Calculated properties

Compound  Symmetry  System  Functional  Remark  Result
cubic CaTl₃  Pm3̄m, cubic  -  DFT-PBE  -  density of states within about 0.2 eV of the Fermi level 0.609 states/eV per atom; Drude plasma energy (mean over directions) 7.088 eV; resistivity times mean free path, ρλ (mean over directions) 10.05 10⁻¹⁶ Ω m²
tetragonal Ga₂Ta₃  P4/mbm, tetragonal  lattice parameters set to Be₂Ta₃ values  DFT-PBEsol  -  density of states within about 0.2 eV of the Fermi level 0.283 states/eV per atom
orthorhombic Ta₂NbCN₂  Amm2, orthorhombic  -  rev-vdW-DF2  -  density of states within about 0.2 eV of the Fermi level 0.234 states/eV per atom
tetragonal Ti₂PN  P4/mmm, tetragonal  at p = 12 GPa  SCAN  -  density of states within about 0.2 eV of the Fermi level 0.510 states/eV per atom; mean Fermi velocity 5.791 10⁵ m/s
A15 Zr₃Au  -  under biaxial strain of +1% in the (110) plane  DFT-PBE  -  density of states within about 0.2 eV of the Fermi level 1.095 states/eV per atom; energy relative to the unstrained cell 2.326 meV/atom; mean in-plane stress, positive in tension 1.785 GPa
Sn5Ge3  P-43m  -  DFT-PBE  -  density of states within about 0.2 eV of the Fermi level 0.077 states/eV per atom; shear modulus (Hill average) 25.70 GPa; Young's modulus (Hill average) 64.23 GPa; elastic constant C11 67.36 GPa; elastic constant C12 30.47 GPa; elastic constant C44 32.09 GPa
cubic BaSrV₂O₆  Fm3̄m, cubic  -  DFT-PBE  -  density of states within about 0.2 eV of the Fermi level 0.330 states/eV per atom
MnFeCoNi  P2/m  -1.5% biaxial strain in the (001) plane  DFT-PBE  -  density of states within about 0.2 eV of the Fermi level 1.517 states/eV per atom; mean Fermi velocity 2.228 10⁵ m/s; spin polarisation near the Fermi level 8.73 %; largest spin moment on one atom 1.987 μB; energy relative to the unstrained cell 2.823 meV/atom; mean in-plane stress, positive in tension -4.667 GPa
monoclinic LaZr₃Si₄  Pm, monoclinic  -  TPSS  -  density of states within about 0.2 eV of the Fermi level 0.436 states/eV per atom
MgCd2Zn2Se5  C2/m  -  TPSS  doubtful  density of states within about 0.2 eV of the Fermi level 0.067 states/eV per atom
cubic LuS (lutetium monosulfide)  F4̄3m, cubic  -  PBE+D3  -  density of states within about 0.2 eV of the Fermi level 0.473 states/eV per atom; mean Fermi velocity 6.150 10⁵ m/s; energy relative to the rocksalt structure 418.6 meV/atom
PtCoNi2  R3m  -  DFT-PBEsol  -  density of states within about 0.2 eV of the Fermi level 1.311 states/eV per atom; mean Fermi velocity 2.876 10⁵ m/s; spin polarisation near the Fermi level -72.67 %; largest spin moment on one atom 1.913 μB
orthorhombic IrNiCu  Fmm2, orthorhombic  -  optB88-vdW  -  density of states within about 0.2 eV of the Fermi level 1.351 states/eV per atom; mean Fermi velocity 2.728 10⁵ m/s; spin polarisation near the Fermi level -18.55 %; largest spin moment on one atom 0.434 μB
tetragonal Cd₃SnS₂Te₂  P4/mmm, tetragonal  at p = 2 GPa  DFT-PBEsol  -  density of states within about 0.2 eV of the Fermi level 0.183 states/eV per atom
orthorhombic LuGaSn  Imma, orthorhombic  at p = 4.5 GPa  DFT (r2SCAN)  -  density of states within about 0.2 eV of the Fermi level 0.395 states/eV per atom
hexagonal WTaSe₂Te₂  P6̄m2, hexagonal  -  DFT-PBE  -  density of states within about 0.2 eV of the Fermi level 0.719 states/eV per atom
Mo₂ReS₅Se  -  ultrathin sheet, uniaxial strain of +2% parallel to the shortest primitive vector  DFT (LDA)  -  density of states within about 0.2 eV of the Fermi level 0.456 states/eV per atom
rhombohedral Ag₂Cu₂Al  R3m, rhombohedral  under biaxial strain of +0.8% in the (0001) plane  DFT-PBE  -  density of states within about 0.2 eV of the Fermi level 0.295 states/eV per atom
monoclinic Pt₂Pd₂GeSi₃  Pm, monoclinic  under uniaxial strain of -1.2% in the [100] direction  DFT-PBEsol  -  density of states within about 0.2 eV of the Fermi level 0.258 states/eV per atom; energy relative to the unstrained cell 1.147 meV/atom; uniaxial stress, positive in tension -2.134 GPa
trigonal TaNb₂CN₂  P3m1, trigonal  -  LAK  -  density of states within about 0.2 eV of the Fermi level 0.400 states/eV per atom
hexagonal TaReS₄  P6̄m2, hexagonal  at p = 6 GPa  DFT-PBEsol  -  density of states within about 0.2 eV of the Fermi level 0.680 states/eV per atom
trigonal PtNi₃Cu₂Al₄  P3m1, trigonal  -  AM05  -  density of states within about 0.2 eV of the Fermi level 0.513 states/eV per atom
orthorhombic ordered W₁.₅Mo₀.₅Ru  Amm2, orthorhombic  at p = 16 GPa  WC+SOC  -  density of states within about 0.2 eV of the Fermi level 0.797 states/eV per atom
HoOs2Pb2  I4/mmm  on the lattice of HoOs2Sn2  r2SCAN+rVV10  -  density of states within about 0.2 eV of the Fermi level 1.585 states/eV per atom; spin polarisation near the Fermi level -58.46 %; largest spin moment on one atom 3.557 μB
trigonal TiWS₃Se  P3m1, trigonal  under biaxial strain of +1.5% in the (0001) plane  DFT (LDA)  doubtful  density of states within about 0.2 eV of the Fermi level 0.295 states/eV per atom
rhombohedral CuSnF₆  R3̄, rhombohedral  under uniaxial strain of +2% in the [0001] direction  PBE+U+D3(BJ)  -  density of states within about 0.2 eV of the Fermi level 0.501 states/eV per atom; spin polarisation near the Fermi level -100 %; largest spin moment on one atom 0.795 μB
rhombohedral Ti₄AlCN₄  R3m, rhombohedral  -  DFT-PBE  -  density of states within about 0.2 eV of the Fermi level 0.323 states/eV per atom
trigonal Mn₂Sb₂Te₅  P3̄m1, trigonal  shear strain of +1.5% between the [11̄00] and [0001] directions  DFT (r2SCAN)  -  density of states within about 0.2 eV of the Fermi level 0.019 states/eV per atom; largest spin moment on one atom 4.386 μB
WC-type NbN  P-6m2  -1% uniaxial strain along [0001]  DFT-PBEsol  -  density of states within about 0.2 eV of the Fermi level 0.127 states/eV per atom; energy relative to the unstrained cell 2.726 meV/atom; uniaxial stress, positive in tension -7.796 GPa
orthorhombic Cd₃SeTe₂  Immm, orthorhombic  -  DFT-PBEsol  -  density of states within about 0.2 eV of the Fermi level 0.319 states/eV per atom
rhombohedral ordered Sn₂.₅Si₀.₅Pb₂  R3m, rhombohedral  -  DFT-PBE  -  density of states within about 0.2 eV of the Fermi level 0.231 states/eV per atom
rhombohedral MgGePBi  R3m, rhombohedral  -  DFT (r2SCAN)  doubtful  density of states within about 0.2 eV of the Fermi level 0.357 states/eV per atom